Simulation summary

rev-vdW-DF2 run on gray Se, substitutional Sb, substituted fraction x = 1/27 (remark: doubtful) finished: energy of substitution = 0.0 eV
SOGGA run on HfCrAs [P31m], Mo incorporated on the Cr sublattice, substituted fraction x = 1/9 (remark: doubtful: it includes the strain energy of another functional's geometry) finished: energy of substitution = -0.1 eV
PBEsol run on NbAuAl [P-6m2], Ge substituting for Al, 1 in 12 finished: energy of substitution = 0.3 eV
r2SCAN run on wurtzite-stannite MgCu₂SiSe₄, Au incorporated on the Si sublattice, substituted fraction x = 1/4 finished: energy of substitution = 2.5 eV
PBEsol run on RuAl₂ [I4/mmm], Si incorporated on the Ru sublattice, substituted fraction x = 1/9 finished: energy of substitution = 3.3 eV
r2SCAN+SOC run on La₃Rh₉P₂ [P3̄m1], S incorporated on the P sublattice, substituted fraction x = 1/4 (remark: doubtful: it includes the strain energy of another functional's geometry) finished: energy of substitution = 0.9 eV
r2SCAN run on β-Ti3Au [Pm-3n], Hf substituting for Au, 1 in 8 finished: energy of substitution = 2.7 eV
PET-OMAD-S (machine-learned potential) run on D019 MoIr₃, Y incorporated on the Ir sublattice, substituted fraction x = 1/18 finished: energy of substitution = 1.8 eV